{"formula": "non-crystalline In–Ga–Zn oxide with [In]:[Ga]:[Zn] = 4:2:3", "case": "In atom (bonded to 5 O; to 6 O without the defect; 2.38 Å from the defect) at an O vacancy holding two H (charge +2; as one H on metal and a hydroxyl; the missing O was bonded to 2 In and 2 Ga; nearest metals Ga at 1.8 Å, Ga at 2.2 Å, In at 2.4 Å, In at 2.5 Å and Zn at 3.5 Å)", "xc": "LAK on r²SCAN geometries", "remark": "such values missed their lab check, which had only other elements; a learned potential made the glass", "¹¹⁵In NQCC (C_Q) [MHz]": 279}
{"formula": "low-density a-InGaZnO4 (ρ = 5.53 g/cm³)", "case": "In atom (bonded to 6 O; 3.57 Å from the defect) at an O vacancy holding one H (charge +1; as H on metal; the missing O was bonded to 3 In and 1 Ga; nearest metals Ga at 1.9 Å, In at 2.2 Å, In at 2.4 Å, In at 2.6 Å and Zn at 3.3 Å)", "xc": "LAK on r²SCAN geometries", "remark": "such values missed their lab check, which had only other elements; a learned potential made the glass; includes a lasting rearrangement of the glass", "¹¹⁵In NQCC (C_Q) [MHz]": -114}
{"formula": "amorphous In-Ga-Zn oxide (In:Ga:Zn = 5:1:3)", "case": "In atom (bonded to 6 O at 2.10 to 2.30 Å), defect-free, quenched sample 3", "xc": "r²SCAN with semicore states", "remark": "such values missed their lab check, which had only other elements; a learned potential made the glass", "¹¹⁵In NQCC (C_Q) [MHz]": 230}
{"formula": "non-crystalline In–Ga–Zn oxide with [In]:[Ga]:[Zn] = 3:1:1", "case": "In atom (bonded to 5 O and 1 H; to 5 O without the defect; 1.88 Å from the defect) at interstitial H (charge -1; as H on metal; nearest metals Zn at 1.7 Å, In at 1.9 Å, Zn at 2.3 Å, In at 2.7 Å and In at 3.3 Å)", "xc": "LAK on r²SCAN geometries", "remark": "such values missed their lab check, which had only other elements; a learned potential made the glass; usually not the lowest form at this charge; includes a lasting rearrangement of the glass", "¹¹⁵In NQCC (C_Q) [MHz]": 117}
{"formula": "glassy In2O3", "case": "In atom (bonded to 6 O; 3.41 Å from the defect) at interstitial H (charge +1; as a hydroxyl; nearest metals In at 2.6 Å, In at 2.6 Å, In at 2.7 Å, In at 3.1 Å and In at 3.3 Å)", "xc": "HSE06 on r²SCAN geometries", "remark": "such values missed their lab check, which had only other elements; a learned potential made the glass", "¹¹⁵In NQCC (C_Q) [MHz]": 203}
{"formula": "amorphous In-Ga mixed oxide with a molar In-to-Ga ratio of 2:1", "case": "In atom (bonded to 6 O at 2.10 to 2.25 Å), undefected host, quenched structure no. 2", "xc": "HSE06 on r²SCAN geometries", "remark": "such values missed their lab check, which had only other elements; a learned potential made the glass", "¹¹⁵In NQCC (C_Q) [MHz]": 151}
{"formula": "amorphous In-Ga-Zn oxide (In:Ga:Zn = 3:1:2)", "case": "In atom (bonded to 6 O at 2.07 to 2.40 Å), defect-free, quenched sample 6", "xc": "HSE06 on r²SCAN geometries", "remark": "such values missed their lab check, which had only other elements; a learned potential made the glass", "¹¹⁵In NQCC (C_Q) [MHz]": 308}
{"formula": "amorphous In-Zn mixed oxide with a molar In-to-Zn ratio of 1:1", "case": "In atom (bonded to 6 O; 3.58 Å from the defect) at an O vacancy (charge 0; the missing O was bonded to 3 In; nearest metals In at 1.8 Å, In at 1.9 Å, In at 2.7 Å, Zn at 3.0 Å and Zn at 3.3 Å)", "xc": "LAK on r²SCAN geometries", "remark": "such values missed their lab check, which had only other elements; a learned potential made the glass", "¹¹⁵In NQCC (C_Q) [MHz]": -174}
{"formula": "amorphous In-Ga mixed oxide with a molar In-to-Ga ratio of 3:1", "case": "In atom (bonded to 6 O; 3.38 Å from the defect) at interstitial H (charge -1; as H on metal; nearest metals Ga at 1.7 Å, In at 1.7 Å, Ga at 2.6 Å, In at 2.9 Å and In at 3.4 Å)", "xc": "r²SCAN", "remark": "such values missed their lab check, which had only other elements; a learned potential made the glass; usually not the lowest form at this charge; includes a lasting rearrangement of the glass; the sign means little, as η is near 1", "¹¹⁵In NQCC (C_Q) [MHz]": -94, "asymmetry parameter of the nuclear quadrupole interaction": 0.96}
{"formula": "amorphous In-Zn oxide (In:Zn = 5:1)", "case": "In atom (bonded to 5 O; 3.59 Å from the defect) at an O vacancy (charge 0; the missing O was bonded to 1 In and 2 Zn; nearest metals In at 1.7 Å, Zn at 1.7 Å, Zn at 2.6 Å, In at 3.5 Å and In at 3.6 Å)", "xc": "r²SCAN", "remark": "such values missed their lab check, which had only other elements; a learned potential made the glass", "¹¹⁵In NQCC (C_Q) [MHz]": -107, "asymmetry parameter of the nuclear quadrupole interaction": 0.58}
{"formula": "non-crystalline In–Ga–Zn oxide with [In]:[Ga]:[Zn] = 10:1:1", "case": "In atom (bonded to 5 O; 3.08 Å from the defect) at an O vacancy (charge +2; the missing O was bonded to 3 In; nearest metals In at 1.7 Å, In at 2.3 Å, In at 2.4 Å, In at 3.1 Å and In at 3.3 Å)", "xc": "HSE06 on r²SCAN geometries", "remark": "such values missed their lab check, which had only other elements; a learned potential made the glass; includes a lasting rearrangement of the glass", "¹¹⁵In NQCC (C_Q) [MHz]": 294}
{"formula": "amorphous In-Zn mixed oxide with a molar In-to-Zn ratio of 1:3", "case": "In atom (with a share of the trapped electrons; neighbours O at 2.12, 2.14, 2.23 and 2.27 Å; nearest metal Zn at 2.65 Å; 2.04 Å from the defect) at an O vacancy holding one H (charge -1; as H on metal; the missing O was bonded to 1 In and 3 Zn; nearest metals Zn at 1.5 Å, Zn at 1.8 Å, In at 2.0 Å, Zn at 2.5 Å and Zn at 3.1 Å)", "xc": "LAK on r²SCAN geometries", "remark": "such values missed their lab check, which had only other elements; a learned potential made the glass; it may ionize in a larger cell; metals trap two of the electrons, and in HSE06 such forms are almost never as stable as charge +1", "¹¹⁵In NQCC (C_Q) [MHz]": -212, "asymmetry parameter of the nuclear quadrupole interaction": 0.63}
{"formula": "amorphous In-Ga-Zn oxide (In:Ga:Zn = 2:1:1)", "case": "In atom (bonded to 5 O; 2.78 Å from the defect) at an O vacancy (charge +2; the missing O was bonded to 3 In and 1 Zn; nearest metals In at 2.1 Å, In at 2.4 Å, Zn at 2.5 Å, In at 2.8 Å and Zn at 3.1 Å)", "xc": "HSE06 on r²SCAN geometries", "remark": "such values missed their lab check, which had only other elements; a learned potential made the glass; includes a lasting rearrangement of the glass", "¹¹⁵In NQCC (C_Q) [MHz]": 243}
{"formula": "non-crystalline In–Ga–Zn oxide with [In]:[Ga]:[Zn] = 3:2:1", "case": "In atom (bonded to 4 O; to 5 O without the defect; 2.64 Å from the defect) at an O vacancy (charge +2; the missing O was bonded to 2 In and 1 Zn; nearest metals In at 2.3 Å, In at 2.6 Å, Zn at 2.8 Å, Ga at 2.9 Å and Ga at 3.4 Å)", "xc": "r²SCAN", "remark": "such values missed their lab check, which had only other elements; a learned potential made the glass", "¹¹⁵In NQCC (C_Q) [MHz]": 200, "asymmetry parameter of the nuclear quadrupole interaction": 0.67}
{"formula": "non-crystalline In–Ga–Zn oxide with [In]:[Ga]:[Zn] = 2:1:2", "case": "In atom (with a share of the trapped electrons; neighbours O at 2.12, 2.13, 2.16 and 2.26 Å; nearest metal Zn at 3.07 Å; 1.88 Å from the defect) at an O vacancy (charge 0; the missing O was bonded to 3 In; nearest metals In at 1.8 Å, In at 1.9 Å, In at 2.5 Å, In at 3.2 Å and Zn at 3.5 Å)", "xc": "HSE06 on r²SCAN geometries", "remark": "such values missed their lab check, which had only other elements; a learned potential made the glass", "¹¹⁵In NQCC (C_Q) [MHz]": -68, "asymmetry parameter of the nuclear quadrupole interaction": 0.65}
{"formula": "non-crystalline In–Ga–Zn oxide with [In]:[Ga]:[Zn] = 5:1:6", "case": "In atom (bonded to 5 O and 1 H; to 6 O without the defect; 2.13 Å from the defect) at an O vacancy holding one H (charge +1; as H on metal; the missing O was bonded to 3 In; nearest metals In at 2.1 Å, In at 2.3 Å, In at 2.6 Å, In at 2.9 Å and In at 3.3 Å)", "xc": "LAK on r²SCAN geometries", "remark": "such values missed their lab check, which had only other elements; a learned potential made the glass; the sign means little, as η is near 1", "¹¹⁵In NQCC (C_Q) [MHz]": 288}
{"formula": "amorphous In-Ga-Zn oxide (In:Ga:Zn = 2:2:1)", "case": "In atom (bonded to 6 O; 3.86 Å from the defect) at interstitial H (charge -1; as H on metal; nearest metals In at 1.9 Å, In at 2.0 Å, Zn at 2.5 Å, Ga at 2.7 Å and Zn at 3.1 Å)", "xc": "r²SCAN", "remark": "such values missed their lab check, which had only other elements; a learned potential made the glass; usually not the lowest form at this charge; includes a lasting rearrangement of the glass", "¹¹⁵In NQCC (C_Q) [MHz]": -171, "asymmetry parameter of the nuclear quadrupole interaction": 0.51}
{"formula": "non-crystalline In–Ga–Zn oxide with [In]:[Ga]:[Zn] = 1:3:2", "case": "In atom (neighbours O at 2.05, 2.06, 2.08 and 2.11 Å; nearest metal Zn at 3.10 Å; 3.49 Å from the defect) at interstitial H (charge +1; as a hydroxyl; nearest metals Zn at 2.5 Å, In at 2.7 Å, Zn at 2.8 Å, Ga at 3.0 Å and Zn at 3.0 Å)", "xc": "r²SCAN", "remark": "such values missed their lab check, which had only other elements; a learned potential made the glass", "¹¹⁵In NQCC (C_Q) [MHz]": 291, "asymmetry parameter of the nuclear quadrupole interaction": 0.19}
{"formula": "amorphous In-Ga mixed oxide with a molar In-to-Ga ratio of 1:1", "case": "In atom (bonded to 6 O; 4.00 Å from the defect) at an O vacancy holding one H (charge -1; as H on metal; the missing O was bonded to 2 In and 1 Ga; nearest metals In at 1.8 Å, In at 2.1 Å, Ga at 2.1 Å, In at 3.7 Å and Ga at 3.7 Å)", "xc": "HSE06 on r²SCAN geometries", "remark": "such values missed their lab check, which had only other elements; a learned potential made the glass; metals trap two of the electrons, and in HSE06 such forms are almost never as stable as charge +1; the sign means little, as η is near 1", "¹¹⁵In NQCC (C_Q) [MHz]": -151}
{"formula": "amorphous In-Ga-Zn oxide (In:Ga:Zn = 4:1:1)", "case": "In atom (bonded to 6 O; 3.92 Å from the defect) at an O vacancy (charge 0; the missing O was bonded to 4 In; nearest metals In at 1.6 Å, In at 2.0 Å, In at 2.2 Å, In at 2.6 Å and Ga at 3.7 Å)", "xc": "HSE06 on r²SCAN geometries", "remark": "such values missed their lab check, which had only other elements; a learned potential made the glass; it may ionize in a larger cell", "¹¹⁵In NQCC (C_Q) [MHz]": 274}
{"formula": "amorphous In-Zn mixed oxide with a molar In-to-Zn ratio of 1:2", "case": "In atom (bonded to 6 O at 2.13 to 2.40 Å), undefected host, quenched structure no. 1", "xc": "r²SCAN with semicore states", "remark": "such values missed their lab check, which had only other elements; a learned potential made the glass; the sign means little, as η is near 1", "¹¹⁵In NQCC (C_Q) [MHz]": -163}
{"formula": "amorphous In-Ga-Zn oxide (In:Ga:Zn = 2:3:1)", "case": "In atom (with a share of the trapped electrons; neighbours O at 2.15, 2.17, 2.18, 2.22 and 2.31 Å; nearest metal Ga at 2.84 Å; 2.53 Å from the defect) at an O vacancy holding one H (charge -1; as H on metal; the missing O was bonded to 1 In and 2 Ga; nearest metals Ga at 1.6 Å, Ga at 2.2 Å, In at 2.5 Å, Ga at 2.7 Å and Ga at 3.5 Å)", "xc": "r²SCAN", "remark": "such values missed their lab check, which had only other elements; a learned potential made the glass; it may ionize in a larger cell; metals trap two of the electrons, and in HSE06 such forms are almost never as stable as charge +1", "¹¹⁵In NQCC (C_Q) [MHz]": 178, "asymmetry parameter of the nuclear quadrupole interaction": 0.74}
{"formula": "amorphous In-Ga oxide (In:Ga = 1:5)", "case": "In atom (bonded to 6 O; to 5 O without the defect; 3.92 Å from the defect) at interstitial H (charge -1; as H on metal; nearest metals Ga at 1.7 Å, Ga at 1.8 Å, Ga at 2.3 Å, Ga at 2.8 Å and In at 3.3 Å)", "xc": "LAK on r²SCAN geometries", "remark": "such values missed their lab check, which had only other elements; a learned potential made the glass; usually not the lowest form at this charge", "¹¹⁵In NQCC (C_Q) [MHz]": 302}
{"formula": "non-crystalline In–Ga–Zn oxide with [In]:[Ga]:[Zn] = 2:1:3", "case": "In atom (bonded to 6 O; 3.32 Å from the defect) at an O vacancy (charge 0; the missing O was bonded to 2 In and 1 Zn; nearest metals Zn at 1.7 Å, In at 1.9 Å, In at 2.1 Å, In at 3.3 Å and Zn at 3.5 Å)", "xc": "r²SCAN", "remark": "such values missed their lab check, which had only other elements; a learned potential made the glass; it may ionize in a larger cell", "¹¹⁵In NQCC (C_Q) [MHz]": -159, "asymmetry parameter of the nuclear quadrupole interaction": 0.64}